a regular As-As bond near the interface of Al2O3 on As-terminated In0.5Ga0.5As(001), 1.2 Å into the In0.5Ga0.5As from interface 2, the lower As-terminated (001) face of In0.5Ga0.5As against Al2O3, total charge 0, reaction: As-As + H2O → As-OH + H-As by r2SCAN+rVV10 (remark: one path at one site in one model; an end point may not be fully relaxed; a doubtful saddle; no saddle lies above both ends; more than one step, with one saddle converged; the path dips below its start; not checked against measurements) → Ea (forward) 0.58 eV
an O vacancy near the interface of amorphous HfO2 on amorphous InGaZnO4, 1.1 Å into the amorphous HfO2 from interface 1, total charge +1, reaction: H in the O vacancy → the vacancy + H on a nearby anion by r²SCAN (remark: one path at one site in one model; may include a change elsewhere in the stack; not checked against measurements) → Ea (forward) 2.65 eV
Ge dangling bond back-bonded to three Si atoms near the SiO2/relaxed Si0.75Ge0.25(001) interface, 0.5 Å into the Si0.75Ge0.25 from interface 2, total charge +1, reaction: Ge-H + H on an anion → bare Ge + H2 by HSE (remark: one path at one site in one model; this method missed its lab check) → Ea (forward) 0.41 eV, Ea,rev 0.13 eV, ΔE_rxn 0.27 eV
Si dangling bond (backed by one Ge, one O and one Si) near the interface of HfO2/SiO2 on Si0.75Ge0.25(001) strained to Si, 0.6 Å into the Si0.75Ge0.25 from interface 1, the upper (001) face of Si0.75Ge0.25 against SiO2, total charge 0, reaction: Si-H → bare Si + H on a nearby anion by HISS (remark: one path at one site in one model; the same calculation in HSE06 missed its lab check) → Ea (forward) 3.55 eV
trivalent silicon defect bonded to three carbon atoms near the interface of SiO2 on the polar faces of 4H-SiC, 0.8 Å into the 4H-SiC from interface 1, the Si face, (0001), of 4H-SiC against SiO2, total charge 0, reaction: Si-H + NH3 → Si-NH2 + H2 by r²SCAN (remark: one path at one site in one model; the bonds that change differ from those named; a higher saddle may be missing; not checked against measurements) → Ea (forward) 1.85 eV, Ea,rev 1.72 eV
host Hf-O bond close to the interface of an amorphous HfO2 film on amorphous InGa3Zn2O8, 3.0 Å into the amorphous HfO2 from interface 1, total charge 0, reaction: among the atoms of Hf-O + HF, a step that breaks O-Hf, O-H, O-Hf, O-Hf, Hf-O, Hf-O and Hf-F and forms Zn-O, O-Hf, O-Hf, O-Hf, O-Hf, O-Hf, O-H, Hf-F, Hf-O, Hf-F and Hf-O by HISS (remark: one path at one site in one model; a more direct path may be much lower; may include a change elsewhere in the stack; more than one step, with one saddle converged; not checked against measurements) → Ea (forward) 0.94 eV, Ea,rev 0.89 eV
O vacancy near the interface of HfO2/SiO2 on Si(001) (model 2), 0.8 Å into the amorphous SiO2 from interface 1, the upper (001) face of Si against SiO2, total charge 0, reaction: Si-Si + H2O → Si-OH + H-Si by HSE (remark: one path at one site in one model; not checked against measurements) → Ea (forward) 1.06 eV, Ea,rev 2.75 eV, ΔE_rxn -1.69 eV
silicon dangling bond back-bonded to three carbon atoms near the interface of Al2O3 with the (0001) face of 4H-SiC, 0.8 Å into the 4H-SiC from interface 1, the Si face, (0001), of 4H-SiC against Al2O3, total charge +1, reaction: Si-H + H in a bond of the channel → bare Si + H2 by HSE (remark: one path at one site in one model; an end point may not be fully relaxed; more than one step, with one saddle converged; this method missed its lab check) → Ea (forward) 0.07 eV
a regular Ga-O bond near the interface of amorphous HfO2 on amorphous InGaZn4O7, 2.1 Å into the amorphous InGaZn4O7 from interface 1, total charge 0, reaction: Ga-O + H2 → Ga-H + H-O by r²SCAN (remark: one path at one site in one model; not checked against measurements) → Ea (forward) 0.25 eV
Si4O5N2 on Si(001), Si dangling bond (backed by three Si, a centre of the Pb family) near the interface, 0.9 Å into the Si from interface 1, total charge 0, reaction: Si• + H2 → Si-H + H by HSE (remark: one path at one site in one model; the released atom ends up bonded, not free; the reactants have a lower arrangement; this method missed its lab check) → Ea (forward) 0.23 eV, ΔE_rxn -0.12 eV
unsaturated bond on three-coordinate Si (nearest neighbors Ge, O and Si) near the boundary between SiO2 and the (001) face of Si0.5Ge0.5 strained to the lattice parameter of Si, 0.7 Å into the Si0.5Ge0.5 from interface 2, total charge +1, reaction: among the atoms of Si-H + H on an anion, a step that breaks O-H and forms H-H by HSE (remark: one path at one site in one model; a more direct path may be much lower; the H2 is bound to the site; this method missed its lab check) → Ea (forward) 0.21 eV, Ea,rev 0.06 eV
threefold-coordinated Ge atom with one dangling bond and three Ge neighbours, near the interface between GeO2 and Ge(001), 0.9 Å into the Ge from interface 1, total charge 0, reaction: Ge• + H2 → Ge-H + H by r²SCAN (remark: one path at one site in one model; not checked against measurements) → Ea (forward) 1.47 eV
N dangling bond (backed by two Si and one Ga) near the interface of Si3N4 on the polar faces of GaN, 1.3 Å into the amorphous Si3N4 from interface 1, the Ga face, (0001), of GaN against Si3N4, total charge 0, reaction: N-H + H′2 → N-H′ + HH′ by r2SCAN+rVV10 (remark: one path at one site in one model; an end point may not be fully relaxed; more than one step, with one saddle converged; not checked against measurements) → Ea (forward) 1.17 eV
vacant N site near the interface of Si3N4 on both polar faces of Al0.25Ga0.75N, 1.4 Å into the Al0.25Ga0.75N from interface 1, the metal face, (0001), of Al0.25Ga0.75N against Si3N4, total charge +2, reaction: H in the N vacancy → the vacancy + H on a nearby anion by HISS (remark: one path at one site in one model; not checked against measurements) → Ea (forward) 2.61 eV
SiO2 on Si(110), Si dangling bond (backed by three Si, a centre of the Pb family) near the interface, 0.8 Å into the Si from interface 2, total charge 0, reaction: Si• + H2 → Si-H + H by r2SCAN+rVV10 (remark: one path at one site in one model; the released atom ends up bonded, not free; the same calculation in HSE06 missed its lab check) → Ea (forward) 1.00 eV, Ea,rev 0.30 eV, ΔE_rxn 0.70 eV
•Ga≡N3 defect near the HfO2/GaN(0001) interface, 0.7 Å into the GaN from interface 1, the Ga face, (0001), of GaN against HfO2, total charge 0, reaction: Ga• + H2 → Ga-H + H by HSE (remark: one path at one site in one model; the released atom ends up bonded, not free; a doubtful saddle; no saddle lies above both ends; not checked against measurements) → Ea (forward) 0.87 eV